Relaxed structures from a DFT study of interstitial O near the interface of amorphous ZrO2 on amorphous Al2O3

They can include metastable forms and reference structures, such as a clean host or a free molecule. Learned potentials proposed many of the starting structures, and made any amorphous part.

A periodic cell (Al52O159Zr40, charge -1, net moment 1 μB), relaxed in HSE06:
251
Lattice="11 0 0 0 11 0 0 0 23.5601" pbc="T T T"
O 0.71 4.508 0.136
Al 3.276 7.142 0.103
Zr 0.017 6.555 0.169
Zr 4.633 2.231 0.425
Zr 1.112 9.475 0.384
O 9.606 3.08 0.521
O 7.119 7.284 0.474
O 2.302 0.155 0.57
O 3.734 5.418 0.562
Zr 8.127 1.775 0.831
O 10.093 8.287 1.054
Zr 8.039 8.938 1.08
Zr 4.495 9.98 1.073
O 1.665 7.57 1.253
O 4.381 7.761 1.442
O 8.621 10.93 1.354
O 7.399 5.017 1.579
O 0.876 1.962 1.664
O 6.318 9.833 1.767
Zr 5.33 5.776 1.923
O 4.331 1.056 1.987
O 4.993 3.652 2.004
O 10.237 5.829 2.051
Zr 0.012 3.826 2.162
O 0.752 9.847 2.359
O 6.945 1.594 2.566
O 3.31 9.857 2.706
Zr 2.086 0.6 2.751
O 1.592 4.331 3.132
Zr 10.644 8.095 3.058
O 8.484 8.944 3.131
Zr 2.978 7.921 3.271
Zr 8.286 5.352 3.369
O 3.919 6.121 3.387
O 6.65 6.678 3.431
O 9.482 3.622 3.53
Zr 7.431 10.779 3.535
Zr 5.195 2.365 3.586
O 1.241 7.135 3.889
O 9.133 0.837 4.075
O 3.304 1.584 4.109
O 6.961 3.936 4.215
O 9.406 6.898 4.289
O 6.01 9.546 4.433
O 0.993 0.757 4.456
Zr 2.692 4.963 4.648
O 4.439 3.89 4.705
Zr 7.515 7.953 4.933
O 10.811 9.012 4.911
Zr 8.368 2.525 4.979
O 6.524 1.424 5.091
O 3.429 8.368 5.17
O 8.277 10.036 5.501
Zr 10.381 10.897 5.472
O 1.845 3.387 5.687
O 7.541 5.976 5.766
Zr 2.341 1.402 5.968
Zr 5.859 4.754 5.992
O 1.571 5.913 6.133
Zr 10.793 7.141 6.064
Zr 4.774 9.471 6.116
O 10.169 5.084 6.207
O 4.154 0.455 6.296
O 9.988 1.949 6.265
O 4.142 5.882 6.434
O 9.003 8.194 6.584
O 6.442 8.37 6.631
O 7.681 3.425 6.7
O 1.273 10.888 6.767
O 4.884 3.272 7.209
Zr 0.723 4.157 7.194
O 1.097 8.124 7.368
Zr 5.753 1.438 7.471
Zr 7.804 9.756 7.529
O 9.906 10.518 7.545
Zr 8.507 5.142 7.589
Zr 2.851 6.919 7.598
O 7.766 0.848 7.748
O 1.53 2.329 7.934
O 5.8 10.378 7.915
O 6.436 5.287 7.977
O 9.78 6.824 7.97
O 3.76 8.732 7.959
Zr 9.57 1.609 8.257
O 10.009 3.736 8.432
Zr 0.713 9.861 8.417
O 1.605 5.448 8.514
O 3.993 1.013 8.904
Zr 5.112 4.239 9.041
O 6.159 2.436 9.243
O 8.345 9.156 9.416
O 10.982 0.703 9.532
O 4.106 6.063 9.459
Zr 4.309 10.04 9.515
O 8.491 5.489 9.666
Zr 2.254 1.771 9.764
O 3.235 3.624 9.768
O 2.182 10.413 9.765
Zr 9.483 7.364 9.972
O 0.046 8.701 10.033
O 8.965 2.17 10.136
O 5.755 8.509 10.183
O 2.273 7.386 10.325
Zr 2.173 5.318 10.454
O 0.834 3.751 10.659
Zr 9.585 4.045 10.651
O 5.844 10.958 10.667
Zr 5.597 1.885 11.11
O 5.596 4.04 11.085
O 10.608 6.049 11.143
Zr 4.457 7.287 11.098
Zr 7.291 9.595 11.151
O 3.642 9.132 11.434
Zr 10.196 0.852 11.466
O 3.695 1.592 11.461
Zr 1.546 8.942 11.542
O 8.442 7.865 11.632
O 1.29 1.447 11.737
O 8.238 0.307 11.919
O 8.246 4.445 12.191
O 3.245 5.906 12.209
O 6.16 6.565 12.208
O 10.185 2.724 12.28
Al 6.526 4.837 12.283
O 10.955 10.109 12.296
Al 0.885 3.183 12.369
Al 2.725 1.218 12.915
O 6.465 2.082 12.928
Al 10.773 6.276 12.908
O 1.129 7.459 13.026
Al 7.532 7.361 13.124
O 6.924 9.11 13.142
O 0.671 4.777 13.249
O 2.103 10.48 13.411
Al 8.104 1.32 13.504
O 2.201 2.885 13.556
O 9.099 6.322 13.713
O 4.231 0.649 13.84
Al 2.737 6.588 13.806
O 9.811 0.737 13.856
O 6.609 4.635 14.049
Al 8.396 4.548 14.134
O 3.546 8.189 14.139
Al 0.312 10.668 14.062
Al 5.62 1.526 14.407
Al 3.566 10.018 14.433
O 8.629 2.811 14.455
O 7.021 0.453 14.711
O 4.375 5.877 14.677
Al 6.841 9.681 14.82
Al 1.502 4.067 14.852
O 6.766 7.339 14.905
O 0.831 1.185 15.098
Al 10.2 2.11 15.09
Al 4.896 7.545 15.19
Al 5.394 4.627 15.305
O 1.94 5.815 15.257
O 5.171 9.498 15.435
O 10.803 9.631 15.402
O 5.215 2.831 15.547
O 10.808 3.816 15.506
O 8.216 9.174 15.816
O 8.411 5.205 15.974
O 3.034 10.771 15.961
Al 8.194 7.303 16.078
Al 2.169 1.316 16.231
O 2.368 3.171 16.178
O 9.965 7.075 16.395
O 9.599 1.209 16.496
Al 9.304 10.411 16.539
Al 10.214 5.172 16.618
Al 0.038 8.452 16.695
O 4.329 7.38 16.857
Al 2.216 6.227 16.996
O 5.834 4.88 17.062
Al 4.339 10.298 17.168
Al 5.475 2.423 17.316
O 1.608 7.905 17.345
O 5.251 0.754 17.396
O 7.221 2.842 17.534
Al 7.62 4.647 17.506
O 0.681 5.489 17.551
Al 8.476 1.642 17.748
O 7.351 7.157 17.673
O 10.334 9.701 17.818
O 8 10.961 17.812
O 2.443 1.525 17.941
Al 2.507 3.366 17.971
Al 5.615 7.632 18.002
O 9.549 4.351 18.108
O 3.163 5.168 18.062
O 5.546 9.359 18.2
O 2.971 10.056 18.397
O 4.372 3.161 18.577
Al 4.87 4.98 18.629
Al 2.122 8.645 18.88
Al 6.904 10.207 18.921
O 1.136 3.536 19.144
Al 0.114 5.04 19.235
O 7.589 5.106 19.244
O 9.098 2.039 19.316
Al 2.66 0.49 19.45
O 5.291 6.582 19.352
Al 10.669 10.369 19.433
Al 8.001 6.934 19.454
O 9.733 6.81 19.661
O 7.67 8.817 19.71
O 0.836 0.619 19.758
Al 8.781 3.818 19.768
O 0.655 8.966 19.828
O 1.114 6.22 20.178
O 3.022 7.916 20.179
O 6.673 0.408 20.274
Al 0.972 2.298 20.397
O 5.305 4.429 20.439
O 2.726 1.992 20.463
Al 3.947 3.211 20.59
Al 10.996 7.531 20.606
O 9.426 10.781 20.583
Al 8.232 1.268 20.714
O 10.22 4.21 20.74
O 3.722 10.623 20.762
O 7.784 3.025 21.026
Al 2.679 6.307 21.024
Al 5.693 6.069 21.169
O 7.248 6.937 21.167
Al 5.248 0.266 21.448
O 2.96 4.523 21.355
Al 7.235 8.671 21.422
Al 3.946 8.867 21.396
O 5.035 2.218 21.602
O 5.647 9.353 21.675
Al 6.353 3.449 21.853
O 4.306 6.946 21.934
O 0.435 2.41 22.104
O 0.039 8.044 22.301
Al 9.49 10.637 22.346
O 8.438 1.03 22.483
Al 10.319 3.847 22.564
O 6.362 5.062 22.578
O 8.373 9.298 22.6
O 1.94 6.35 22.672
O 9.391 5.494 22.939
Al 2.479 4.551 23.126
O 3.116 8.928 23.058
O 0.047 10.947 23.061
O 5.071 0.333 23.225
O 2.765 2.78 23.44
Al 1.258 1.541 23.497
O 6.564 2.686 23.505
Al 7.718 5.723 23.505

A periodic cell (Al52O159Zr40, charge -1, net moment 1 μB), relaxed in HSE06:
251
Lattice="11 0 0 0 11 0 0 0 23.5601" pbc="T T T"
Al 3.287 7.148 0.139
O 0.722 4.506 0.192
Zr 0.043 6.553 0.215
Zr 4.646 2.205 0.407
Zr 1.116 9.469 0.417
O 9.609 3.088 0.543
O 7.169 7.28 0.491
O 2.33 0.135 0.639
O 3.752 5.416 0.583
Zr 8.138 1.775 0.801
O 8.843 10.893 0.954
O 10.128 8.27 1.103
Zr 8.075 8.943 1.057
Zr 4.517 9.977 1.119
O 1.702 7.562 1.29
O 4.413 7.769 1.474
O 7.411 4.999 1.605
O 0.873 1.938 1.69
O 6.394 9.894 1.786
Zr 5.326 5.748 1.935
O 4.386 1.031 2.002
O 5.007 3.616 1.989
O 10.214 5.828 2.144
Zr 0.024 3.797 2.184
O 0.769 9.819 2.421
O 7.026 1.506 2.542
Zr 2.09 0.576 2.796
O 3.353 9.843 2.785
Zr 10.643 8.066 3.12
O 8.499 8.986 3.12
O 1.598 4.307 3.15
Zr 3.005 7.906 3.348
Zr 8.3 5.321 3.397
O 3.917 6.106 3.394
O 6.652 6.672 3.402
Zr 5.217 2.336 3.556
O 9.496 3.587 3.572
Zr 7.363 10.728 3.635
O 1.268 7.112 3.918
O 9.118 0.703 4.098
O 3.317 1.574 4.122
O 6.948 3.853 4.172
O 9.372 6.947 4.397
O 1.005 0.746 4.499
O 5.987 9.456 4.477
O 4.428 3.849 4.658
Zr 2.682 4.92 4.681
Zr 7.451 7.892 4.901
O 6.564 1.307 5.035
Zr 8.386 2.443 4.964
O 10.832 8.936 5.018
O 3.436 8.286 5.325
Zr 10.405 10.844 5.508
O 8.363 9.777 5.594
O 7.543 5.909 5.683
O 1.829 3.414 5.76
Zr 2.368 1.444 6.001
Zr 5.874 4.643 5.956
O 1.61 5.94 6.205
Zr 10.85 7.123 6.172
Zr 4.806 9.477 6.228
O 4.168 0.425 6.319
O 9.928 1.824 6.266
O 10.222 5.15 6.326
O 4.263 5.904 6.297
O 7.694 3.416 6.643
O 6.546 8.284 6.676
O 1.304 10.923 6.812
O 4.824 3.213 7.137
Zr 0.829 4.232 7.44
Zr 3.017 6.966 7.432
O 1.164 8.141 7.38
Zr 8.501 5.158 7.513
Zr 5.75 1.414 7.588
O 9.303 7.365 7.582
Zr 7.85 9.678 7.586
O 9.952 10.395 7.554
O 7.791 0.789 7.808
O 6.398 5.218 7.944
O 5.866 10.32 7.917
O 1.591 2.322 8.006
O 3.833 8.758 7.999
Zr 9.592 1.556 8.288
O 2.664 4.932 8.331
O 9.97 3.635 8.385
Zr 0.809 9.846 8.424
O 0.424 5.824 8.793
O 4.108 0.954 8.916
Zr 4.856 4.334 8.937
O 6.128 2.574 9.192
O 8.603 5.561 9.538
O 4.103 6.304 9.54
O 8.441 9.22 9.473
O 0.004 0.661 9.561
Zr 4.401 10.037 9.68
Zr 2.276 1.636 9.817
O 2.232 10.431 9.786
Zr 9.531 7.362 9.866
O 3.559 3.19 10.134
O 1.925 7.659 10.073
O 0.085 8.711 10.093
O 9.043 2.184 10.172
Zr 1.907 5.573 10.166
O 5.841 8.573 10.288
O 5.979 0.084 10.614
O 0.958 3.799 10.589
Zr 9.679 4.097 10.589
Zr 5.324 2.05 10.96
O 5.603 4.246 10.992
O 10.625 6.059 11.204
Zr 4.676 7.19 11.227
Zr 7.38 9.692 11.17
O 3.632 8.958 11.41
O 3.676 1.023 11.465
Zr 10.222 0.969 11.502
O 8.542 7.869 11.574
Zr 1.537 9.018 11.675
O 1.316 1.506 11.763
O 8.291 0.376 11.947
O 8.326 4.468 12.138
O 3.066 6.155 12.052
Al 6.616 4.791 12.246
O 10.303 2.869 12.256
Al 1.022 3.296 12.324
O 6.313 6.553 12.252
O 10.966 10.175 12.312
O 6.343 2.152 12.81
Al 2.714 1.182 12.948
Al 10.794 6.298 12.936
Al 7.663 7.393 13.107
O 1.071 7.552 13.085
O 7.039 9.127 13.142
O 0.792 4.854 13.268
O 2.095 10.447 13.438
Al 8.06 1.391 13.457
O 2.304 2.925 13.528
O 9.14 6.34 13.73
O 9.83 0.821 13.825
Al 2.694 6.63 13.771
O 4.159 0.697 13.968
O 6.654 4.637 14.022
Al 8.432 4.587 14.134
O 3.537 8.207 14.139
Al 0.294 10.712 14.087
Al 5.584 1.599 14.332
O 8.627 2.847 14.411
Al 3.567 10.021 14.487
O 6.984 0.516 14.637
O 4.401 5.893 14.55
Al 6.853 9.738 14.801
Al 1.55 4.096 14.853
O 6.796 7.351 14.895
O 0.863 1.222 15.069
Al 10.209 2.158 15.058
Al 4.915 7.554 15.148
Al 5.416 4.661 15.257
O 1.989 5.85 15.275
O 5.186 9.506 15.395
O 10.789 9.685 15.438
O 5.226 2.873 15.523
O 10.824 3.859 15.476
O 8.209 9.23 15.824
O 8.436 5.219 15.969
O 2.989 10.725 16.015
Al 8.193 7.358 16.083
Al 2.18 1.32 16.239
O 2.376 3.178 16.184
O 9.962 7.123 16.409
O 9.604 1.248 16.466
Al 10.227 5.203 16.621
Al 9.314 10.448 16.563
Al 0.037 8.497 16.736
O 4.329 7.36 16.813
O 5.831 4.916 17.03
Al 2.24 6.269 17.01
Al 4.309 10.325 17.212
Al 5.479 2.442 17.287
O 5.238 0.773 17.392
O 1.608 7.94 17.381
O 7.225 2.87 17.512
Al 7.612 4.675 17.482
O 0.692 5.526 17.553
Al 8.49 1.683 17.728
O 7.346 7.178 17.66
O 7.995 0.007 17.799
O 10.33 9.745 17.863
O 2.442 1.535 17.951
Al 2.513 3.379 17.978
Al 5.603 7.633 17.976
O 9.571 4.371 18.11
O 3.163 5.183 18.073
O 5.536 9.364 18.177
O 2.968 10.07 18.453
O 4.386 3.177 18.562
Al 4.874 4.99 18.618
Al 2.098 8.668 18.93
Al 6.895 10.228 18.89
O 1.139 3.557 19.149
Al 0.117 5.062 19.237
O 7.59 5.129 19.215
O 9.126 2.048 19.295
O 5.277 6.597 19.336
Al 8.005 6.953 19.434
Al 2.642 0.511 19.48
Al 10.64 10.392 19.515
Al 8.782 3.833 19.749
O 9.737 6.815 19.676
O 7.688 8.846 19.666
O 0.827 0.642 19.785
O 0.632 8.979 19.877
O 1.11 6.225 20.212
O 3.007 7.928 20.217
O 6.662 0.414 20.252
Al 0.96 2.326 20.413
O 5.295 4.449 20.444
O 2.721 2.021 20.468
Al 3.948 3.228 20.603
Al 10.987 7.534 20.646
Al 8.24 1.27 20.679
O 9.425 10.812 20.687
O 10.214 4.203 20.753
O 3.703 10.643 20.804
O 7.735 3.035 20.942
Al 2.678 6.312 21.055
O 7.242 6.965 21.129
Al 5.699 6.089 21.164
Al 5.257 0.26 21.445
O 2.96 4.525 21.387
Al 7.251 8.699 21.375
Al 3.944 8.878 21.421
O 5.029 2.227 21.624
O 5.653 9.358 21.642
Al 6.359 3.462 21.845
O 4.312 6.95 21.952
O 0.455 2.436 22.134
O 8.392 1.142 22.437
O 0.065 8.018 22.352
Al 9.422 10.72 22.545
Al 10.334 3.853 22.581
O 6.398 5.08 22.569
O 8.374 9.273 22.569
O 1.952 6.34 22.711
O 9.418 5.492 22.976
O 0.12 10.96 23.04
O 3.133 8.931 23.096
O 5.089 0.306 23.234
Al 2.488 4.542 23.155
Al 1.26 1.51 23.514
O 6.569 2.712 23.508
O 2.772 2.767 23.471
Al 7.739 5.712 23.533

A periodic cell (Al52O159Zr40, charge -2), relaxed in HSE06:
251
Lattice="11 0 0 0 11 0 0 0 23.5601" pbc="T T T"
Al 3.304 7.148 0.132
O 0.742 4.513 0.203
Zr 0.052 6.562 0.211
Zr 4.661 2.211 0.421
O 7.237 7.306 0.45
Zr 1.133 9.48 0.451
O 2.339 0.152 0.644
O 9.626 3.094 0.553
O 3.757 5.416 0.58
Zr 8.157 1.786 0.807
O 8.877 10.909 0.941
O 10.175 8.291 1.109
Zr 8.117 8.956 1.054
Zr 4.55 9.974 1.11
O 1.725 7.555 1.29
O 4.44 7.762 1.457
O 7.405 5.017 1.613
O 0.902 1.961 1.704
O 6.428 9.904 1.768
O 4.41 1.042 2.012
O 5.008 3.625 1.992
Zr 5.302 5.741 1.976
O 10.252 5.862 2.146
Zr 0.065 3.829 2.224
O 7.049 1.525 2.54
O 0.813 9.797 2.454
O 3.375 9.857 2.735
Zr 2.122 0.593 2.808
Zr 10.646 8.019 3.146
O 8.524 8.981 3.112
O 1.587 4.325 3.247
Zr 2.983 7.925 3.316
Zr 8.276 5.318 3.427
O 3.903 6.123 3.413
O 6.639 6.685 3.402
Zr 5.22 2.366 3.586
O 9.5 3.606 3.572
Zr 7.371 10.731 3.632
O 1.272 7.066 3.981
O 9.138 0.693 4.083
O 3.321 1.608 4.129
O 6.933 3.854 4.172
O 9.367 6.934 4.397
O 1.028 0.752 4.506
O 6.015 9.467 4.463
O 4.413 3.891 4.664
Zr 2.685 5.004 4.793
Zr 8.393 2.438 4.947
Zr 7.462 7.902 4.897
O 6.565 1.307 5.017
O 10.847 8.917 5.035
O 3.449 8.399 5.185
Zr 10.419 10.84 5.498
O 8.369 9.777 5.578
O 7.55 5.896 5.66
O 1.852 3.466 5.84
Zr 2.368 1.463 6.025
Zr 5.844 4.687 5.99
O 9.951 1.807 6.245
Zr 10.902 7.134 6.226
Zr 4.783 9.464 6.214
O 4.162 0.422 6.288
O 10.279 5.171 6.347
O 4.23 5.897 6.412
O 1.662 5.968 6.383
O 7.779 3.386 6.621
O 6.539 8.273 6.656
O 1.296 10.944 6.832
O 4.81 3.196 7.135
Zr 0.863 4.27 7.542
Zr 8.519 5.144 7.501
O 1.174 8.165 7.458
O 9.929 10.403 7.536
Zr 5.732 1.396 7.575
O 9.274 7.409 7.563
Zr 7.834 9.673 7.567
O 7.78 0.791 7.763
Zr 3.012 6.954 7.779
O 6.47 5.105 7.909
O 5.873 10.321 7.903
O 1.599 2.336 8.023
O 3.844 8.809 7.99
Zr 9.557 1.568 8.251
O 9.977 3.637 8.387
Zr 0.742 9.864 8.445
O 2.572 4.995 8.636
O 0.252 5.94 8.839
O 4.046 0.912 8.861
Zr 4.857 4.305 8.965
O 6.121 2.522 9.191
O 4.592 6.3 9.304
O 8.58 5.556 9.534
O 8.43 9.234 9.458
O 10.946 0.668 9.55
Zr 4.374 10.063 9.705
Zr 2.277 1.648 9.82
Zr 9.525 7.383 9.806
O 2.172 10.402 9.829
O 2.455 7.44 9.919
O 3.611 3.098 10.149
O 0.115 8.659 10.09
O 8.979 2.183 10.153
O 5.801 8.621 10.3
Zr 1.564 5.729 10.375
O 5.987 0.102 10.581
O 0.899 3.745 10.554
Zr 9.597 4.059 10.58
Zr 5.335 2.029 10.977
O 5.615 4.189 10.997
Zr 4.53 7.179 11.054
O 10.582 6.052 11.227
Zr 7.348 9.669 11.151
Zr 10.186 0.943 11.484
O 3.676 0.963 11.457
O 8.5 7.848 11.543
O 3.62 9.022 11.477
Zr 1.547 9.059 11.579
O 1.296 1.486 11.758
O 8.274 0.363 11.946
O 8.281 4.493 12.149
O 3.101 6.062 12.085
Al 6.562 4.852 12.235
O 6.202 6.587 12.217
O 10.252 2.836 12.25
Al 0.975 3.26 12.297
O 10.966 10.172 12.3
O 6.34 2.117 12.837
Al 2.701 1.165 12.93
Al 10.75 6.312 12.963
O 1.088 7.513 12.962
Al 7.59 7.393 13.06
O 7.035 9.136 13.14
O 0.738 4.838 13.224
O 2.076 10.446 13.434
Al 8.04 1.373 13.46
O 2.268 2.919 13.505
O 9.099 6.359 13.736
O 9.807 0.8 13.835
Al 2.724 6.615 13.758
O 4.134 0.704 13.979
O 6.62 4.652 14.013
Al 8.394 4.579 14.111
Al 0.285 10.705 14.072
O 3.497 8.2 14.185
Al 5.574 1.579 14.351
O 8.607 2.843 14.41
Al 3.54 10.013 14.477
O 4.374 5.888 14.6
O 6.977 0.5 14.662
Al 1.531 4.084 14.821
Al 6.844 9.718 14.802
O 6.765 7.362 14.891
Al 10.192 2.149 15.047
O 0.847 1.218 15.064
O 1.947 5.846 15.241
Al 4.895 7.556 15.159
Al 5.403 4.655 15.267
O 5.17 9.513 15.403
O 10.785 9.674 15.426
O 5.223 2.868 15.532
O 10.811 3.853 15.459
O 8.206 9.218 15.825
O 8.42 5.216 15.96
O 2.974 10.716 16.012
Al 8.187 7.342 16.056
Al 2.173 1.315 16.224
O 2.363 3.178 16.165
O 9.961 7.112 16.394
O 9.601 1.247 16.465
Al 10.218 5.193 16.607
Al 9.306 10.446 16.552
Al 0.029 8.492 16.728
O 4.325 7.376 16.829
O 5.83 4.916 17.035
Al 2.221 6.259 16.982
Al 4.316 10.309 17.189
Al 5.475 2.436 17.292
O 5.224 0.769 17.388
O 1.6 7.93 17.37
O 7.22 2.867 17.52
Al 7.61 4.674 17.483
O 0.683 5.514 17.541
Al 8.491 1.683 17.728
O 7.352 7.175 17.652
O 7.993 0.008 17.795
O 2.436 1.535 17.936
O 10.328 9.745 17.853
Al 2.506 3.377 17.961
O 3.157 5.18 18.044
Al 5.612 7.635 17.975
O 9.564 4.362 18.097
O 5.547 9.365 18.178
O 2.975 10.063 18.443
O 4.379 3.179 18.558
Al 4.863 4.994 18.61
Al 2.105 8.66 18.917
Al 6.904 10.225 18.893
O 1.139 3.555 19.145
Al 0.116 5.062 19.232
O 7.598 5.133 19.214
O 9.137 2.048 19.29
O 5.275 6.596 19.331
Al 8.017 6.955 19.424
Al 2.651 0.509 19.465
Al 10.648 10.391 19.506
Al 8.786 3.833 19.746
O 9.751 6.802 19.656
O 7.708 8.849 19.665
O 0.837 0.638 19.779
O 0.636 8.973 19.861
O 1.123 6.223 20.197
O 3.011 7.931 20.214
O 6.674 0.413 20.252
Al 0.969 2.324 20.411
O 5.294 4.452 20.435
O 2.729 2.018 20.457
Al 3.952 3.228 20.599
Al 10.995 7.528 20.635
Al 8.251 1.272 20.676
O 9.441 10.819 20.68
O 10.216 4.201 20.753
O 3.716 10.645 20.793
O 7.726 3.031 20.92
Al 2.687 6.314 21.052
O 7.25 6.97 21.111
Al 5.712 6.089 21.154
Al 5.264 0.267 21.442
O 2.962 4.526 21.381
Al 7.267 8.7 21.379
Al 3.952 8.882 21.417
O 5.037 2.23 21.615
O 5.664 9.359 21.639
Al 6.365 3.462 21.843
O 4.323 6.949 21.944
O 0.471 2.442 22.136
O 0.052 8.004 22.335
O 8.425 1.167 22.43
Al 9.445 10.738 22.543
Al 10.347 3.854 22.596
O 6.419 5.083 22.554
O 8.392 9.297 22.558
O 1.963 6.348 22.703
O 9.43 5.484 22.982
O 0.144 10.961 23.041
O 3.145 8.934 23.093
O 5.099 0.316 23.228
Al 2.497 4.545 23.153
Al 1.275 1.522 23.526
O 6.581 2.716 23.504
O 2.789 2.772 23.468
Al 7.75 5.71 23.543
